Compound	Symmetry	Case	Method	Remark	Result
orthorhombic O3SnSr	Pnma	La-for-Sr substitution	r²SCAN with HSE06 band edges	further charges may be stable	transition level above valence band (+1/0) 3.51 eV; transition level below conduction band (+1/0) 0.02 eV
(102)-oriented O2SrZn surface	Pnma	top layer O, then ZnO, Zn and O, from the bulk band edges	DFT (r2SCAN)	-	ionization potential 5.6 eV
(20-1)-oriented Cu2HfS5Sr2 surface	C2/m	top layer a half layer of HfS2, then Cu	DFT (r2SCAN)	-	tensile surface stress averaged over directions -0.7 N/m
(010)-oriented BaCuSe3Y surface	Cmcm	top layer a half layer of Ba, then a half layer of Ba and 2 Se	r²SCAN+rVV10	-	surface energy 0.7 J/m²
ScPd2Sn0.75Al0.25	Fm-3m	random alloy	DFT (r2SCAN)	-	volume 17 Å³ per atom
MoSe0.5Te1.5	P6_3/mmc	substitutionally disordered alloy	hybrid DFT (HSE06)	-	gaps to the conduction edge at other points (K) 1.43 eV
O4Sn3	P4_2/mbc	C-for-O substitution, Wyck. 8h, x/a = 0.1, y/b = 0.62, z/c = 0	DD-RSH-CAM	further charges may be stable	transition level above valence band (0/-1) 1.02 eV; transition level below conduction band (0/-1) 1.89 eV; transition level above valence band (-1/-2) 1.59 eV; transition level below conduction band (-1/-2) 1.32 eV
2H-WSe2	P63/mmc	Cr on W's site	r²SCAN+rVV10 with HSE06 band edges	-	emission width at 300 K (hole capture at charge -1) 0.21 eV
P2SbSe6Tl	P2_1	Cl-for-Se substitution, 2a position (0.09, 0.7, 0.23), optimal growth conditions for forming this defect	r²SCAN+rVV10 with HSE06 band edges	-	formation energy with Fermi level in mid gap 0.74 eV
(10-1)-oriented FeO11P3 surface	C2/c	top layer O, then O	r²SCAN+U	-	outer atoms move out from slab middle (O) 0.29 Å
B3Ca5FO9	Cm	S-for-F substitution	r²SCAN with HSE06 band edges	-	emission width at 300 K (electron capture at charge 0) 0.67 eV
CdPSbSn	Cc	P on the Sb site, in the growth limit that most favours this defect	r²SCAN+rVV10 with HSE06 band edges	-	formation energy with Fermi level in mid gap 0.13 eV
(101)-oriented II-Nb2Ni4O9 surface	-	top layer O (out of 5 O), then O, Ni, 4 O (out of 5 O), Nb, Ni, Ni2Nb, 6 O, Ni2Nb, Ni, Nb and 5 O	r²SCAN+U	-	filled surface states above valence top 0.18 eV; empty surface states below conduction bottom 0.56 eV; tensile surface stress averaged over directions 0.9 N/m
SrV4O10	P-1	Sr and V on each other's sites, charge: 0	r²SCAN+U	ends as another defect, in which an exchanged atom lies far from the site that it was given	energy to exchange two nearby atoms 2.55 eV
Mg4CdS5	P3m1	(01-11) surface, ending in Mg over S, Mg and S and, on the other side, ending in Cd over S, Cd and S	DFT (r2SCAN)	-	mean surface energy 0.70 J/m²; mean tensile surface stress averaged over directions -0.2 N/m
As4Ga2MgSi	I-42m	O-for-As substitution, in the growth limit that most favours this defect	r²SCAN with HSE06 band edges	further charges may be stable	formation energy with Fermi level in mid gap 2.55 eV
6H-SZn	-	Zn interstitial migration, ion charge: 2, path: the easiest	r²SCAN on a learned potential's paths	-	migration barrier 0.60 eV
GaP0.5As0.5	P6_3mc	substitutionally disordered alloy	hybrid DFT (HSE06)	-	gaps to the conduction edge at other points (near k = (0.45, 0, 0.33)) 1.95 eV; gaps to the conduction edge at other points (M) 2.04 eV
(110)-oriented Cd2Sr surface	Imma	top layer Cd, then Sr	DFT (r2SCAN)	-	surface energy 0.8 J/m²
(001)-oriented CuRh2Si3Y2 surface	Amm2	top layer Si, then 2 Rh, Si, Y and Cu and, on the other side, top layer Y, then Si and Cu	DFT (r2SCAN)	-	mean surface energy 1.63 J/m²; mean tensile surface stress averaged over directions 0.0 N/m
Nb3VSe6	P6322	(10-10) surface, ending in half a plane of Nb2Se4 over Nb2VSe4	DFT (r2SCAN)	-	tensile surface stress averaged over directions 0.0 N/m
H6LiN3Na2	P4_2/m	interstitial H, in equilibrium with the competing phases the host would decompose into	r²SCAN with HSE06 band edges	-	formation energy with Fermi level at valence band top (charge +1) -2.12 eV; formation energy with Fermi level at valence band top (charge -1) 4.30 eV
orthorhombic Ag8GeS6	-	hole self-trapping	DFT (r2SCAN)	no self-trapped carrier was found	trapping energy 0.00 eV
O5SiSrTi	C2/c	Al-for-Ti substitution	r²SCAN with HSE06 band edges	-	transition level above valence band (+1/0) 0.97 eV; transition level below conduction band (+1/0) 3.55 eV; transition level above valence band (0/-1) 1.14 eV; transition level below conduction band (0/-1) 3.38 eV